First-principles data

α-Ga2O3 (R-3c, rhombohedral)
functional: MACE-MPA-0 (machine-learned potential)
E − E(C2/m): 28.20 meV per atom

CuTi (P4/mmm, tetragonal)
functional: DFT (LDA)
remark: doubtful: it includes the strain energy of another functional's geometry
E − E(C2/m): -67.76 meV per atom

N2NbTi (I41/amd, tetragonal)
functional: PET-OMAD-S (machine-learned potential)
E − E(C2/m): 6.75 meV per atom

epsilon-OTi
functional: DFT (LDA)
remark: doubtful: it includes the strain energy of another functional's geometry
E − E(C2/m): -69.61 meV per atom

MgO2Zn (P3m1, trigonal)
functional: revTPSS
remark: doubtful: it includes the strain energy of another functional's geometry
E − E(C2/m): 48.92 meV per atom

trigonal Se
functional: PBE+D2
E − E(C2/m): -123.5 meV per atom

rutile NbO2 (P42/mnm)
functional: revTPSS
remark: doubtful: it includes the strain energy of another functional's geometry
E − E(C2/m): -2.95 meV per atom

O2Ti (Pnma, orthorhombic)
functional: GFN1-xTB (tight binding)
remark: doubtful: it relaxed to a cell whose proportions differ from the given one's by over 8%
E − E(C2/m): 132.5 meV per atom

rhombohedral BaBiO3 (R-3)
functional: DFT-PBEsol
E − E(C2/m): 1.77 meV per atom

ferroelectric LiNbO3 (R3c), started as Cc
functional: DFT-PBEsol
E − E(C2/m): -49.48 meV per atom

c-O2Zr
functional: DFT (LDA)
remark: doubtful: it includes the strain energy of another functional's geometry
E − E(C2/m): -103.3 meV per atom

Pb2SSe (P4/mmm, tetragonal)
functional: revPBE
E − E(C2/m): 7.35 meV per atom

CuLiO2 (R-3m, rhombohedral)
functional: DFT-PBEsol
remark: not the ground state; doubtful
E − E(C2/m): 77.48 meV per atom

zinc-blende GeSi
functional: GFN1-xTB (tight binding)
E − E(C2/m): 9.89 meV per atom

CuAu-ordered GaAlN2 (P-4m2)
functional: PET-OMat-S+D3(BJ) (machine-learned potential)
E − E(C2/m): -171.6 meV per atom

Sb2Te3 (R-3m, rhombohedral)
functional: PBE+D3(BJ)
E − E(C2/m): -48.73 meV per atom